clean m-HfO2(-111), surface O atom (bonded to 2 Hf, and to Hf of the adsorbate; level with the adsorbate-free surface's top heavy atom) beside the adsorbed product of the step HfCp(NMe2)3 → Hf(C5H5)(NMe2)2* + NMe2*, coverage = 0.76/nm2
functional: PBEsol ΔSCF on r2SCAN+rVV10 geometries
remark: its lab check passed, but had no case like this; the product may have lower forms
O 1s XPS binding energy referred to the vacuum level of the surface before adsorption and calibrated to a single measured peak: 535.39 eV
O 1s binding energy shift relative to the substrate peak: -0.26 eV

α-cristobalite SiO2 (101) with silanol number αOH = 4.9 nm⁻² (single silanols), surface O atom (bonded to H and Si, and to Hf of the adsorbate; 0.1 Å above the adsorbate-free surface's top heavy atom) beside the adsorbed product of the step O-H* + Hf(NEtMe)4 → O-Hf(NEtMe)3* + HNEtMe, coverage = 0.61/nm2
functional: HSE06 ΔSCF on r2SCAN+rVV10 geometries
remark: its lab check passed, but had no case like this; the product may have lower forms
O 1s XPS binding energy referred to the vacuum level of the surface before adsorption and calibrated to a single measured peak: 538.92 eV
O 1s binding energy shift relative to the substrate peak: 0.97 eV

hydroxyl-covered (0001) face of alpha-Al2O3 bearing 15.3 bridged OH groups per square nanometre, surface O atom (bonded to H and 2 Al, and to Ru of the adsorbate; donating 2 H bonds to O; 0.1 Å above the adsorbate-free surface's top heavy atom) beside the adsorbed product of the step Ru(dmbd)(CO)3 → Ru(dmbd)(CO)2* + CO (dmbd = 2,3-dimethylbutadiene), coverage = 0.73/nm2
functional: r2SCAN ΔSCF on r2SCAN+rVV10 geometries
remark: its lab check passed, but had no case like this; the product may have lower forms
O 1s XPS binding energy referred to the vacuum level of the surface before adsorption and calibrated to a single measured peak: 535.70 eV
O 1s binding energy shift relative to the substrate peak: 1.46 eV
initial-state part of BE(O 1s) − BE(substrate O 1s): 1.40 eV
O 1s core-level shift from the substrate line (final-state part only): 0.06 eV

amorphous Al2O3 on (-201) β-Ga2O3, mean line of the regular O atoms inside the amorphous Al2O3 in a stack
functional: r2SCAN ΔSCF on HSE06 geometries
remark: one small model of the interface; the glass has partly ordered; includes this model's interface dipole
core-level O 1s binding energy (from the valence band maximum of β-Ga2O3, calibrated to one measured line): 528.67 eV

TiN(001)–amorphous ZrO2–TiN(001) junction with O added at an areal density of 5.2 nm⁻², O atom (bonded to 1 Ti at 1.87 Å and 2 Zr at 2.14 to 2.25 Å; 2.0 Å into the amorphous ZrO2 from the electrode's outer plane) in a stack
functional: LAK ΔSCF on r2SCAN geometries
remark: atoms' shifts narrowly missed their lab check; one small model of the interface; the oxide's binding energies are probably too high
O 1s BE (vs. EF, calibrated to one measured line): 530.10 eV

clean amorphous InGaZnO4, O atom (in C2H3O2; bonded to C, and to In of the surface) of reacted acetic acid (split into C2H3O2 (on In and Zn) and H (on O)), coverage = 0.86/nm2
functional: PBEsol ΔSCF on r2SCAN+rVV10 geometries
remark: its lab check passed, but had no case like this; one small patch, and a learned potential made the glass; other products may be lower
O 1s XPS binding energy referred to the vacuum level of the surface before adsorption and calibrated to a single measured peak: 537.91 eV
O 1s binding energy shift relative to the substrate peak: 1.83 eV

adsorbate-free Mo(110), O atom (in OH; bonded to H, and to 2 Mo of the surface) of reacted MeSO3H (split into CH3OS (on Mo), O (on Mo) and OH (on Mo)), coverage = 0.89/nm2
functional: PBEsol ΔSCF on r2SCAN+rVV10 geometries
remark: its lab check passed, but had no case like this; other products may be lower
O 1s BE (vs. EF, one-point calibration to experiment): 531.44 eV

adsorbate-free W(110), O atom (in C6H5CoO; bonded to C, and to W of the surface) of the adsorbed product of the step CoCp(CO)2 → Co(C5H5)(CO)* + CO*, coverage = 0.88/nm2
functional: r2SCAN ΔSCF on r2SCAN+rVV10 geometries
remark: its lab check passed, but had no case like this; the product may have lower forms
O 1s BE (vs. EF, one-point calibration to experiment): 530.66 eV

hydroxyl-covered anatase TiO2(001) with a terminal OH density of 4.7 × 10¹⁴ cm⁻², surface O atom (bonded to H and Ti, and to Ti of the adsorbate; donating an H bond to O; 0.1 Å below the adsorbate-free surface's top heavy atom) beside the adsorbed product of the step O-H* + Ti(OiPr)4 → O-Ti(OiPr)3* + iPrOH, coverage = 0.78/nm2
functional: PBEsol ΔSCF on r2SCAN+rVV10 geometries
remark: its lab check passed, but had no case like this; the real surface's full reconstruction is left out; the product may have lower forms
O 1s XPS binding energy referred to the vacuum level of the surface before adsorption and calibrated to a single measured peak: 536.77 eV
O 1s binding energy shift relative to the substrate peak: 1.08 eV

Ir(111)-(2×2) with 0.25 ML of O in fcc sites, O atom (bonded to H and C; donating an H bond to O) of intact adsorbed HCOOH, coverage = 0.98/nm2
functional: RPBE ΔSCF on r2SCAN+rVV10 geometries
O 1s BE (vs. EF, one-point calibration to experiment): 533.16 eV

adsorbate-free Cu(111), O atom (in Cl2OP; bonded to P, and to Cu of the surface) of reacted POCl3 (split into Cl2OP (on Cu) and Cl (on Cu)), coverage = 1.14/nm2
functional: PBEsol ΔSCF on r2SCAN+rVV10 geometries
remark: its lab check passed, but had no case like this; other products may be lower
O 1s BE (vs. EF, one-point calibration to experiment): 530.48 eV

Si(100)-(2×1) with two Cl atoms per dimer, one at each end, O atom (in O2S; bonded to S, and to Si of the surface) of reacted SO2 (inserted into a surface Si-Si bond), coverage = 0.85/nm2
functional: HSE06 ΔSCF on r2SCAN+rVV10 geometries
remark: its lab check passed, but had no case like this; other products may be lower
O 1s XPS binding energy referred to the vacuum level of the surface before adsorption and calibrated to a single measured peak: 537.46 eV